Calculated properties

| Compound | Symmetry | System | Theory | Remark | Result |
|---|---|---|---|---|---|
| Cd2SiO4 | R-3 | - | HSE06 | - | theoretical least direct gap 3.45 eV; theoretical band gap with spin-orbit coupling 3.45 eV; density 4.87 g/cm³; energy above competing phases 28 meV/atom |
| orthorhombic Cs3Pb4CuF12(112) | Immm, no. 71 | - | r²SCAN | a learned potential puts a cut that couldn't be used 0.11 J/m² lower | semilocal ionisation energy 4.36 eV; semilocal electron affinity 1.56 eV |
| orthorhombic Cd2BeSe3 | Cmc21, no. 36 | - | r2SCAN+rVV10 | - | bulk modulus 62 GPa |
| monoclinic La6SnTe7 | P21, no. 4 | - | r2SCAN+rVV10 | - | bulk modulus 55 GPa |
| tetragonal Cd4BeS5 | I-4, no. 82 | - | HSE06 | - | theoretical least direct gap 2.64 eV; theoretical band gap with spin-orbit coupling 2.61 eV |
| monoclinic Ta30N49 | Cm, no. 8 | - | r²SCAN | - | bulk modulus 251 GPa |
| Rh3SbTe2 | P63/mmc | - | r2SCAN+rVV10 | - | formation energy -0.41 eV/atom |
| rhombohedral HoAgO2 | R-3m, no. 166 | - | r²SCAN | - | formation energy -2.52 eV/atom |
| orthorhombic NbWO4 | Pbcn, no. 60 | - | r2SCANh | - | theoretical band gap 0.80 eV |
| cubic Co24Al5(100) | I-43m, no. 217 | - | r²SCAN | - | work function 4.58 eV |
| triclinic Gd16Ga8O35 | P1, no. 1 | - | r²SCAN | - | density 6.91 g/cm³; energy above competing phases 43 meV/atom; cohesive energy 6.33 eV/atom |
| trigonal Sr6Ru5O18 | P3, no. 143 | - | r²SCAN | - | theoretical band gap 0.68 eV |
| monoclinic Ca3CdZnAs2S2 | P21/m, no. 11 | neutral V_S | r2SCAN+rVV10 | - | change of the net moment by a vacancy 0.00 μB |
| AgAu7(SeO3)8 | P-1 | - | HSE06 | - | theoretical band gap with spin-orbit coupling 0.85 eV |
| C15 HfW2 | Fd-3m | (211) surface | r²SCAN | - | surface energy 3.36 J/m2 |
| monoclinic RbCa23BiZr3O32 | Cm, no. 8 | - | r2SCAN0 | - | theoretical band gap 5.16 eV |